Task: estimate the r2SCAN result for tetragonal La2Fe2In (P4/mbm).
Answer: calculated electronic band gap 0.0 eV

Q: What does HSE06 give for tetragonal CuAuIn2Te4 (I-4)?
A: The calculated electronic band gap is 0.6 eV.

Task: estimate the HSE06 result for Cs2TiO(P2O7) (P212121).
Answer: calculated electronic band gap 5.6 eV

Q: What does HSE06 give for orthorhombic CsBiCdTe3 (Cmcm)?
A: The calculated electronic band gap is 1.3 eV.

Q: What does r2SCAN give for cubic Sr2NH (Fd-3m)?
A: The calculated electronic band gap is 1.9 eV.

Q: What does r2SCAN+U give for MgFe2F6 (Pnnm)?
A: The calculated electronic band gap is 3.1 eV.

Task: estimate the r2SCAN result for monoclinic Ta2VPd8 (C2/m).
Answer: calculated electronic band gap 0.0 eV

Q: What does r2SCAN give for hexagonal La3Mg3Pt2In (P-62m)?
A: The calculated electronic band gap is 0.0 eV.

Task: estimate the HSE06 result for orthorhombic UH2Te (Pmmn).
Answer: calculated electronic band gap 1.1 eV

Q: What does HSE06 give for triclinic C8H10FeN4O6S2 (P-1)?
A: The calculated electronic band gap is 3.3 eV.

Task: estimate the r2SCAN result for La5Ni6In11 (Cmmm).
Answer: calculated electronic band gap 0.0 eV

Task: estimate the HSE06 result for K3YPu2S6 (C2/m).
Answer: calculated electronic band gap 2.6 eV

Task: estimate the r2SCAN result for hexagonal BaRh2In9 (P6/mmm).
Answer: calculated electronic band gap 0.0 eV

Task: estimate the r2SCAN result for tetragonal Ca2LaSnN (P4/mmm).
Answer: calculated electronic band gap 0.0 eV

Q: What does GW (G₀W₀@r2SCAN) give for monoclinic Sr4SeS3 (C2/m)?
A: The calculated electronic band gap is 4.2 eV.

Q: What does HSE06 give for tetragonal CsReO2F4 (P-421m)?
A: The calculated electronic band gap is 5.1 eV.